[r2SCAN+rVV10] SiH3(NEt2) adsorbed on bare Cu(111), coverage 1.14 per nm², intact: shortest bond from adsorbate Si to surface Cu = 2.32 Å, shortest bond from adsorbate N to surface Cu = 2.22 Å, shortest bond from adsorbate H to surface Cu = 1.62 Å, largest change in Si-H bond length on adsorption = 0.185 Å, largest change in Si-N bond length on adsorption = 0.074 Å, largest change in C-N bond length on adsorption = 0.026 Å